Computed values

At the rev-vdW-DF2 level, trigonal MoTiS₃Se (P3m1, No. 156) (-0.75% biaxial strain in the (0001) plane) shows a mean atomic volume of 18.8 Å³/atom.
According to GW (G₀W₀@PBE), TlSbO2 (P4mm) (remark: doubtful: the step to a band edge, which was taken from another method's bands, may not hold here) has a calculated energy gap of 1.80 eV.
According to DFT (PBEsol), a 2D sheet of SnSeS has an E_vac − E_CBM of 5.42 eV.
At the SevenNet-l3i5 (machine-learned potential) level, trigonal WZrN₂ (P-3m1, No. 164) shows a bulk modulus B of 326 GPa.
At the DFT (PBEsol) level, orthorhombic NiTiSi₄ (F222, No. 22) (at 5 GPa) shows a unit-cell edge length a of 4.589 Å, a length of lattice vector b of 7.780 Å, a c-axis lattice parameter of 8.471 Å, a mass per unit volume of 4.808 g/cm³, a mean nearest-neighbor separation of 2.492 Å and a shortest Si nearest-neighbour distance of 2.487 Å.
According to SevenNet-l3i5 (machine-learned potential), Ba2InNbO6 (P4/mmm) (+1% biaxial strain in the (001) plane) has a wavenumber of the lowest-lying optical phonon at the Brillouin zone centre (negative if imaginary) of -252.0 1/cm.
According to DFT (PBEsol), Y2PCl3 (P4/mmm) (-4.5% biaxial strain in the (100) plane) has a mean atomic volume of 23.9 Å³/atom.
At the DFT (PBEsol) level, hexagonal MoNbAs₂ (P-6m2, No. 187) (+2.4% shear strain between [1-100] and [11-20]) shows a mean density of states in a window of roughly ±0.2 eV centred on EF of 0.702 states/eV per atom, a strain energy of 1.917 meV atom⁻¹ and a τ_shear of 1.587 GPa.
According to DFT-LDA, Hg6Si2O7 (C2/m) (+1.6% uniaxial strain along [100], other dimensions held) has a calculated energy gap of 1.01 eV.
At the GW (G₀W₀@PBEsol) level, cubic WO₃ (+2% biaxial strain in the (001) plane) shows a calculated Eg (direct) of 1.990 eV. In the lab, unstrained WO3 (P21/c) shows a smallest direct gap of 3.5 eV (direct optical gap, photoelectrochemical).
At the DFT (PBEsol) level, tetragonal TaTiCa₂O₆ (I4/m, No. 87) shows a mean atomic volume of 11.7 Å³/atom.
At the r2SCAN meta-GGA level, orthorhombic TiTaO₄ (Cmmm, No. 65) shows a formation energy per atom of -3.15 eV atom⁻¹.
At the DFT (PBE) level, MoSn4S10 (P-3m1) shows a mean density of states in a window of roughly ±0.4 eV centred on EF of 0.221 states/eV per atom.
According to DFT (PBE), rhombohedral K₂ClBr (R-3m, No. 166) (remark: without LO-TO splitting) has a maximum zone-center phonon frequency (no LO-TO splitting) of 144 1/cm.
According to DFT (PBE), orthorhombic SnHfO₄ (Pmmn, No. 59) has a mass per unit volume of 8.556 g/cm³, a mean nearest-neighbor separation of 2.053 Å, a unit-cell edge length a of 3.577 Å, a length of lattice vector b of 3.626 Å, a c-axis lattice parameter of 10.81 Å and an average nearest-neighbor distance at the 4-coordinate Sn site of 2.060 Å.
According to rVV10, B2 CuPd (Pm-3m, No. 221) has an average Fermi velocity of 3.729 10⁵ m/s.